With DFT (PBEsol), we obtain for Co (P63/mmc) (in uniaxial strain normal to (11-20), lateral lattice held) (remark: past the first instability in PBEsol) an interatomic distance for the most elongated Co–Co neighbor pair under 48% tensile strain of 3.637 angstrom, an interatomic distance for the most elongated Co–Co neighbor pair under 49.5% tensile strain of 3.674 angstrom, an interatomic distance for the most elongated Co–Co neighbor pair under 50.2% tensile strain of 3.692 angstrom, an interatomic distance for the most elongated Co–Co neighbor pair under 51% tensile strain of 3.711 angstrom, an interatomic distance for the most elongated Co–Co neighbor pair under 54% tensile strain of 3.784 angstrom and an interatomic distance for the most elongated Co–Co neighbor pair under 57% tensile strain of 3.858 angstrom.